Calculated properties

amorphous SiO2 with 4.1 OH per nm², reaction O-[C8H11O2Si]* + Hf(NMe2)4 → O-Hf(NMe2)3* + [C8H11O2Si]NMe2 (Hf(NMe2)4 = tetrakis(dimethylamido)hafnium) at a full inhibitor layer of trimethoxy(phenyl)silane (bound by SiPh(OMe)3 + H* → SiC8H11O2* + CH4O; 2.1 per nm²), 1.45 nm² cell by HSE06-D3(BJ)//r²SCAN+rVV10 (remark: not checked against measurements; one patch of a glass that a learned potential made; the slab has a lower form) -> E_TS relative to the separated reactants 0.92 eV, E_TS − E_IS, with the adsorbed state as initial state (IS) 1.82 eV, ΔE, separated reactants → adsorbed products 0.06 eV, overall reaction energy, separated reactants to separated products -0.37 eV